Calculated properties

Formula & Case & Functional & Remark & Adsorption energy (negative if bound) [eV] \\
\hline
H2O on alpha-cristobalite SiO2(101) bearing 4.9 surface Si-CH3 groups per nm² & intact molecule, surface coverage 0.61 nm^-2 & rev-vdW-DF2//r2SCAN+rVV10 & not checked against measurements & -0.31 \\
(2,4-dimethylpentadienyl)(ethylcyclopentadienyl)ruthenium adsorbed on Si(100)-(2×1), with one OH and one H on each dimer, and every OH on the same side of the row & intact molecule, surface coverage 0.85 nm^-2 & r2SCAN+rVV10 & not checked against measurements & -0.92 \\